Simulation summary

With BLYP, we obtain for Ga substituting for Ge in spinel Ni2GeO4 (substitution level 1/4) a total magnetic moment per cell of 15 Bohr magnetons and a maximum site-projected spin moment of 1.506 Bohr magnetons.
With LDA, we obtain for MoReS4 (space group C2/m, no. 12) a volume of 16.6 Å³/atom.
With GGA-PBEsol, we obtain for ScAlO3 (space group R3c, no. 161) a θD from the mean sound velocity of 779.8 K.
With GGA-PBEsol, we obtain for the ordered Zr0.2Ti0.8N(001) surface (space group Immm, no. 71) (15.2 Å thin film) a surface energy γ of 2.93 J/m².
With GGA-PBE, we obtain for the ordered ZnSe0.5Te0.5(11-20) surface (space group P3m1, no. 156) (8.4 Å thin film) a CBM depth below vacuum of 3.70 eV.
Calculations on the MoN(110) surface (space group I4/mmm, no. 139) (4.0 Å thin film) with GGA-PBEsol yield a N(E) within ~0.2 eV of EF of 0.415 states/eV per atom.
Calculations on Nb2Cd3SbP3 (space group R3m, no. 160) with r²SCAN yield a computed band-gap energy of 0.00 eV.
With GGA-PBEsol, we obtain for the FeMo2(11-20) surface (space group P-3m1, no. 164) (8.7 Å thin film) a surface energy γ of 2.86 J/m².
With GGA-PBE, we obtain for the TaWMo(010) surface (space group Fmm2, no. 42) (4.6 Å thin film) a computed band-gap energy of 0.00 eV.
Calculations on the LaRh2InSb(100) surface (space group I4mm, no. 107) (6.6 Å thin film) with GGA-PBEsol yield an average nearest-neighbor distance of 2.621 Å, a geometric slab thickness excluding atomic radii of 5.053 Å and a shortest interatomic distance of 2.467 Å.
Calculations on SrYTiB2O7 (space group R3, no. 146) with revTPSS (remark: doubtful: it includes the strain energy of another functional's geometry) yield a mixing energy relative to SrTi2B2O7 and SrY2B2O7 in the R32 structure of 10.40 meV per atom.
Calculations on the alpha-CdSO4(100) surface (13.2 Å thin film) with HSE yield a CBM depth below vacuum of 4.27 eV.
Calculations on the CoCuSi2(100) surface (space group Pmn21, no. 31) (6.8 Å thin film) with GGA-PBE yield a surface energy γ of 1.68 J/m².
With GGA-PBEsol, we obtain for a (110) film of GaP (about 8 Å thick, with N for the outermost P) a CBM depth below vacuum of 4.92 eV.
Calculations on a nanosheet of Pt3Se5S (space group R3, no. 146) (1-layer) with LDA (remark: doubtful) yield an IP of 6.10 eV.
With GGA-PBE, we obtain for the (001) surface of CoNi2Si6 (space group Immm) (17.1 Å film) a computed band-gap energy of 0.00 eV.
Calculations on Sr2RuNbO6 (space group I4/m, no. 87) with GGA-PBEsol yield a N(E) within ~0.4 eV of EF of 0.298 states/eV per atom, an electron spin polarization in an energy window around EF of -53.44 % and a maximum site-projected spin moment of 0.575 Bohr magnetons.
Calculations on the Cd5MgS5Se(10-10) surface (space group P31m, no. 157) (12.4 Å thin film) with r2SCAN+D3(BJ)-ATM yield a CBM depth below vacuum of 4.10 eV.
With GGA-PBEsol, we obtain for the (010) surface of NiCu5 (space group C2/m) (3.6 Å film) (remark: doubtful: it includes the strain energy of another functional's geometry) a surface energy γ of 1.92 J/m².
With GGA-PBE, we obtain for a (110) film of TiN (about 8 Å thick, with Ta for the outermost Ti) an average nearest-neighbor distance of 2.113 Å, a vertical distance between the top and bottom atoms of 6.169 Å and a minimum distance d_min from a substitution site to any atom in the rest of the slab of 2.103 Å.
With GGA-PBEsol, we obtain for a substitutional Li dopant in cubic diamond (C) (substitution level 1/54) a substitution energy of 8.04 eV.
Calculations on the FeCl2(100) surface (space group P42/mnm, no. 136) (14.9 Å thin film) with GGA-PBE (remark: not the ground state) yield a magnetization M of 1.33 μ_B/atom.
Calculations on Sn2GeSiO8 (space group Pm) with GGA-PBEsol yield a mean separation ⟨d⟩ between tin and its 6 closest neighbors of 2.042 Å.
With HSE, we obtain for Cd2SSe (space group R3m) a computed widest gap in the density of states around EF of 1.602 eV and a computed occupied-unoccupied gap of 1.602 eV.
Calculations on C15 Mg2La (space group Fd-3m, no. 227) with r²SCAN yield a lattice parameter a of 8.783 Å. As measured, it has a = 8.801 Å (Cu2Mg type).
Calculations on Pt7Au (space group Fm-3m, no. 225) with r²SCAN (remark: doubtful) yield a mixing enthalpy (reference states: Pt and Au, both in space group Fm-3m) of 24.70 meV per atom.
With SevenNet-0+D3(BJ) (machine-learned potential), we obtain for the (11-20) surface of ilmenite-type MgSnO3 (space group R-3) (10.6 Å film) a surface energy γ of 1.74 J/m².
With HSEsol, we obtain for the θ-Al2O3(100) surface (space group C2/m, no. 12) (5.8 Å thin film) a CBM depth below vacuum of 2.45 eV. In the lab, Al2O3 (phase not stated) shows an electron affinity of 1 eV.
Calculations on Si substituting for Ge (next to 4 Sn) in SnGe2 (space group P3m1, no. 156) (substitution level 1/16) with r2SCAN+rVV10 (remark: doubtful: it includes the strain energy of another functional's geometry) yield a substitution energy of 0.23 eV.
With HSE06@PBE, we obtain for the (100) surface of Na3HF2 (space group C2/m) (5.0 Å film) an IP of 5.07 eV.
Calculations on MgCd2ZnSe4 (space group I-4, no. 82) with MACE-MPA-0 (machine-learned potential) yield an elastic constant C44 of 24.42 GPa, a max. Γ phonon freq. (computed cell) of 259.1 cm-1, a Voigt-Reuss-Hill Poisson ratio ν_VRH of 0.333, a polycrystalline longitudinal sound velocity of 3.749 km s⁻¹, a transverse sound velocity vt of the polycrystalline aggregate of 1.876 km s⁻¹ and a θD from the mean sound velocity of 207.2 K.
With PBE0, we obtain for Cs2KTeH (space group P4/mmm) a computed band-gap energy of 3.09 eV.